Task: estimate the LAK on r2SCAN geometries result for an O atom (bonded to 3 Ga and 1 Zn; 2.69 Å from the defect) at an O vacancy (charge 0; the missing O was bonded to 2 Ga and 1 Zn; nearest metals Ga at 1.4 Å, Ga at 1.5 Å, Zn at 2.1 Å, Zn at 3.1 Å and Ga at 3.1 Å) in amorphous Ga-Zn oxide (Ga:Zn = 2:1) (remark: such values missed their lab check; a learned potential made the glass).
Answer: quadrupole coupling C_Q of ¹⁷O 3.06 MHz

Q: What does DFT-r2SCAN give for an O atom (bonded to 3 In; 3.67 Å from the defect) at an O vacancy (charge +2; the missing O was bonded to 4 In; nearest metals In at 2.4 Å, In at 2.4 Å, In at 2.6 Å, In at 2.7 Å and Ga at 3.3 Å) in amorphous In-Ga-Zn-O (In:Ga:Zn = 3:2:1) (remark: such values missed their lab check; a learned potential made the glass; includes a lasting rearrangement of the glass)?
A: The quadrupole coupling C_Q of ¹⁷O is 5.36 MHz and the field-gradient asymmetry η is 0.21.

Q: What does HSE06 on r2SCAN geometries give for an O atom (bonded to 3 Ga; 3.33 Å from the defect) at an O vacancy holding two H (charge 0; as two H on metals; the missing O was bonded to 3 Ga; nearest metals Ga at 2.1 Å, Ga at 2.3 Å, Ga at 2.9 Å, Zn at 3.0 Å and Ga at 3.2 Å) in amorphous In-Ga-Zn-O (In:Ga:Zn = 1:4:1) (remark: such values missed their lab check; a learned potential made the glass; includes a lasting rearrangement of the glass)?
A: The quadrupole coupling C_Q of ¹⁷O is 6.09 MHz.

Q: What does DFT-r2SCAN give for an O atom (bonded to 3 In and 1 Ga at 1.90 to 2.38 Å) in amorphous In-Ga-Zn oxide (In:Ga:Zn = 3:1:1) (defect-free, quenched sample 6) (remark: such values missed their lab check; a learned potential made the glass)?
A: The quadrupole coupling C_Q of ¹⁷O is 2.27 MHz and the field-gradient asymmetry η is 0.41.

Task: estimate the HSE06 on r2SCAN geometries result for an O atom (bonded to 5 Zn; to 4 Zn without the defect; 3.57 Å from the defect) at interstitial H (charge -1; as a hydroxyl; nearest metals Zn at 2.0 Å, Zn at 2.3 Å, Zn at 2.5 Å, Zn at 2.5 Å and Zn at 2.8 Å) in amorphous In-Zn-O with In:Zn = 1:5 (remark: such values missed their lab check; a learned potential made the glass; it may ionize in a larger cell; metals trap two of the electrons, and in HSE06 such forms are almost never as stable as charge +1).
Answer: quadrupole coupling C_Q of ¹⁷O 2.82 MHz

Q: What does HSE06 on r2SCAN geometries give for an O atom (bonded to 1 In and 2 Ga; 3.36 Å from the defect) at an O vacancy holding one H (charge -1; as H on metal; the missing O was bonded to 1 In and 2 Ga; nearest metals Ga at 1.7 Å, Ga at 1.9 Å, In at 1.9 Å, In at 3.2 Å and In at 3.3 Å) in amorphous In-Ga-O with In:Ga = 2:1 (remark: such values missed their lab check; a learned potential made the glass; it may ionize in a larger cell; metals trap two of the electrons, and in HSE06 such forms are almost never as stable as charge +1)?
A: The quadrupole coupling C_Q of ¹⁷O is 5.77 MHz.

Task: estimate the LAK on r2SCAN geometries result for an O atom (bonded to 3 Ga; to 4 Ga without the defect; 2.51 Å from the defect) at interstitial H (charge -1; as a hydroxyl; nearest metals Ga at 2.4 Å, Ga at 2.5 Å, Ga at 2.7 Å, Ga at 2.9 Å and Ga at 3.2 Å) in Ga2O3 (amorphous) (remark: such values missed their lab check; a learned potential made the glass; metals trap two of the electrons; includes a lasting rearrangement of the glass).
Answer: quadrupole coupling C_Q of ¹⁷O 5.28 MHz

Q: What does HSE06 on r2SCAN geometries give for an O atom (bonded to 1 Ga and 2 Zn at 1.81 to 1.95 Å) in amorphous Ga-Zn-O with Ga:Zn = 5:1 (pristine, quenched model 4) (remark: such values missed their lab check; a learned potential made the glass)?
A: The quadrupole coupling C_Q of ¹⁷O is 5.37 MHz.

Task: estimate the HSE06 on r2SCAN geometries result for an O atom (bonded to 4 Zn at 1.94 to 2.01 Å) in amorphous Ga-Zn-O with Ga:Zn = 1:5 (pristine, quenched model 5) (remark: such values missed their lab check; a learned potential made the glass).
Answer: quadrupole coupling C_Q of ¹⁷O 3.39 MHz

Q: What does HSE06 on r2SCAN geometries give for an O atom (bonded to 1 In, 1 Ga and 1 Zn at 1.84 to 2.03 Å) in amorphous In-Ga-Zn-O (In:Ga:Zn = 4:1:1) (pristine, quenched model 6) (remark: such values missed their lab check; a learned potential made the glass)?
A: The quadrupole coupling C_Q of ¹⁷O is 4.44 MHz.

Task: estimate the HSE06 on r2SCAN geometries result for an O atom (bonded to 2 Ga and 1 Zn at 1.88 to 1.92 Å) in amorphous Ga-Zn oxide (Ga:Zn = 1:1) (defect-free, quenched sample 6) (remark: such values missed their lab check; a learned potential made the glass).
Answer: quadrupole coupling C_Q of ¹⁷O 3.81 MHz

Q: What does DFT-r2SCAN give for an O atom (neighbours Ga at 1.82 Å (which has 4 O), Ga at 1.89 Å (4 O), Ga at 1.91 Å (4 O); 2.5 Å from the defect) at an O vacancy (charge +2; the missing O was bonded to 2 Ga and 2 Zn; nearest metals Zn at 2.1 Å, Ga at 2.2 Å, Ga at 2.5 Å, Zn at 2.6 Å and Zn at 3.1 Å) in amorphous Ga-Zn-O with Ga:Zn = 1:2 (remark: such values missed their lab check; a learned potential made the glass; includes a lasting rearrangement of the glass)?
A: The quadrupole coupling C_Q of ¹⁷O is 6.37 MHz and the field-gradient asymmetry η is 0.24.

Task: estimate the DFT-r2SCAN result for an O atom (bonded to 3 In and 1 Zn; 2.95 Å from the defect) at an O vacancy holding one H (charge -1; as H on metal; the missing O was bonded to 5 Zn; nearest metals Zn at 1.8 Å, Zn at 1.9 Å, Zn at 2.1 Å, Zn at 2.2 Å and Zn at 2.3 Å) in amorphous In-Zn oxide (In:Zn = 1:2) (remark: such values missed their lab check; a learned potential made the glass; it may ionize in a larger cell; metals trap two of the electrons, and in HSE06 such forms are almost never as stable as charge +1).
Answer: quadrupole coupling C_Q of ¹⁷O 2.62 MHz and field-gradient asymmetry η 0.28

Q: What does DFT-r2SCAN give for an O atom (bonded to 4 In at 2.11 to 2.48 Å) in amorphous In-Ga-Zn oxide (In:Ga:Zn = 10:1:1) (defect-free, quenched sample 7) (remark: such values missed their lab check; a learned potential made the glass)?
A: The quadrupole coupling C_Q of ¹⁷O is 1.97 MHz and the field-gradient asymmetry η is 0.87.

Task: estimate the LAK on r2SCAN geometries result for an O atom (bonded to 1 Ga and 2 Zn; 3.29 Å from the defect) at an O vacancy holding two H (charge +2; as one H on metal and a hydroxyl; the missing O was bonded to 1 Ga and 3 Zn; nearest metals Ga at 1.6 Å, Zn at 2.1 Å, Zn at 2.1 Å, Zn at 2.6 Å and In at 3.4 Å) in amorphous In-Ga-Zn-O (In:Ga:Zn = 1:3:6) (remark: such values missed their lab check; a learned potential made the glass).
Answer: quadrupole coupling C_Q of ¹⁷O 4.77 MHz

Q: What does LAK on r2SCAN geometries give for an O atom (bonded to 2 In, 1 Ga and 1 Zn; 2.31 Å from the defect) at interstitial H (charge -1; as a hydroxyl; nearest metals Zn at 2.4 Å, Zn at 2.4 Å, In at 2.6 Å, In at 2.7 Å and Ga at 3.1 Å) in amorphous In-Ga-Zn-O (In:Ga:Zn = 5:1:6) (remark: such values missed their lab check; a learned potential made the glass; it may ionize in a larger cell; metals trap two of the electrons, and in HSE06 such forms are almost never as stable as charge +1)?
A: The quadrupole coupling C_Q of ¹⁷O is -2.40 MHz.

Q: What does HSE06 on r2SCAN geometries give for an O atom (bonded to 2 In and 2 Zn; 2.01 Å from the defect) at an O vacancy holding two H (charge +2; as one H on metal and a hydroxyl; the missing O was bonded to 3 In and 1 Zn; nearest metals Zn at 1.7 Å, In at 2.0 Å, In at 2.6 Å, In at 3.0 Å and In at 3.6 Å) in amorphous In-Zn-O with In:Zn = 1:3 (remark: such values missed their lab check; a learned potential made the glass)?
A: The quadrupole coupling C_Q of ¹⁷O is -3.51 MHz.

Task: estimate the DFT-r2SCAN result for an O atom (bonded to 4 In at 2.02 to 2.37 Å) in amorphous In-Ga-Zn oxide (In:Ga:Zn = 2:1:1) (defect-free, quenched sample 8) (remark: such values missed their lab check; a learned potential made the glass).
Answer: quadrupole coupling C_Q of ¹⁷O -2.25 MHz and field-gradient asymmetry η 0.27

Q: What does DFT-r2SCAN give for an O atom (bonded to 2 In and 1 Ga; 3.09 Å from the defect) at an O vacancy (charge 0; the missing O was bonded to 2 In and 2 Zn; nearest metals Zn at 1.6 Å, Zn at 1.7 Å, In at 2.0 Å, In at 2.3 Å and Ga at 3.3 Å) in amorphous In-Ga-Zn-O (In:Ga:Zn = 5:1:3) (remark: such values missed their lab check; a learned potential made the glass; the structure isn't a minimum in HSE06)?
A: The quadrupole coupling C_Q of ¹⁷O is 2.74 MHz and the field-gradient asymmetry η is 0.20.

Q: What does HSE06 on r2SCAN geometries give for an O atom (bonded to 3 In and 1 Zn; 3.70 Å from the defect) at an O vacancy (charge +2; the missing O was bonded to 3 In and 1 Zn; nearest metals Zn at 2.0 Å, In at 2.4 Å, In at 2.5 Å, In at 2.6 Å and In at 3.3 Å) in amorphous In-Zn-O with In:Zn = 2:1 (remark: such values missed their lab check; a learned potential made the glass)?
A: The quadrupole coupling C_Q of ¹⁷O is 2.64 MHz.

Q: What does HSE06 on r2SCAN geometries give for an O atom (bonded to 1 Ga and 2 Zn at 1.79 to 1.97 Å) in amorphous In-Ga-Zn-O (In:Ga:Zn = 2:3:1) (pristine, quenched model 4) (remark: such values missed their lab check; a learned potential made the glass)?
A: The quadrupole coupling C_Q of ¹⁷O is 5.70 MHz.

Q: What does DFT-r2SCAN give for an O atom (bonded to 2 In and 1 Zn; 3.75 Å from the defect) at an O vacancy holding two H (charge 0; as two H on metals; the missing O was bonded to 2 In and 2 Zn; nearest metals In at 2.2 Å, In at 2.2 Å, Zn at 2.4 Å, Zn at 3.1 Å and Zn at 3.1 Å) in amorphous In-Ga-Zn-O (In:Ga:Zn = 2:1:3) (remark: such values missed their lab check; a learned potential made the glass)?
A: The quadrupole coupling C_Q of ¹⁷O is 4.95 MHz and the field-gradient asymmetry η is 0.23.

Q: What does HSE06 on r2SCAN geometries give for an O atom (neighbours Zn at 1.92 Å (which has 4 O), In at 2.07 Å (4 O), In at 2.12 Å (4 O); 1.87 Å from the defect) at an O vacancy (charge +2; the missing O was bonded to 1 In, 1 Ga and 1 Zn; nearest metals Zn at 1.8 Å, In at 2.3 Å, Ga at 2.5 Å, Ga at 3.5 Å and In at 4.0 Å) in a-InGaZnO4 at a low density of 5.24 g/cm³ (remark: such values missed their lab check; a learned potential made the glass; includes a lasting rearrangement of the glass)?
A: The quadrupole coupling C_Q of ¹⁷O is 6.59 MHz and the field-gradient asymmetry η is 0.12.

Q: What does DFT-r2SCAN give for an O atom (bonded to 3 Ga; 3.05 Å from the defect) at interstitial H (charge -1; as H on metal; nearest metals Ga at 1.5 Å, Ga at 2.3 Å, Ga at 2.9 Å, Ga at 3.3 Å and In at 3.4 Å) in amorphous In-Ga oxide (In:Ga = 1:5) (remark: such values missed their lab check; a learned potential made the glass; usually not the lowest form at this charge)?
A: The quadrupole coupling C_Q of ¹⁷O is 4.55 MHz and the field-gradient asymmetry η is 0.53.

Q: What does HSE06 on r2SCAN geometries give for an O atom (bonded to 1 In and 2 Ga; 3.96 Å from the defect) at an O vacancy (charge +2; the missing O was bonded to 3 In; nearest metals In at 2.7 Å, In at 2.7 Å, Ga at 2.8 Å, In at 2.9 Å and In at 3.2 Å) in amorphous In-Ga-O with In:Ga = 1:1 (remark: such values missed their lab check; a learned potential made the glass)?
A: The quadrupole coupling C_Q of ¹⁷O is 5.97 MHz.

Task: estimate the LAK on r2SCAN geometries result for an O atom (bonded to 3 In; to 4 In without the defect; 2.83 Å from the defect) at an O vacancy with one H 2.8 Å away (charge -1; as H on metal; the missing O was bonded to 2 In and 1 Zn; the metals nearest to the vacant site are In at 1.8 Å, Zn at 1.9 Å, In at 2.5 Å, Zn at 2.7 Å and In at 3.6 Å) in amorphous In-Zn-O with In:Zn = 5:1 (remark: such values missed their lab check; a learned potential made the glass; it may ionize in a larger cell; metals trap two of the electrons, and in HSE06 such forms are almost never as stable as charge +1).
Answer: quadrupole coupling C_Q of ¹⁷O 3.19 MHz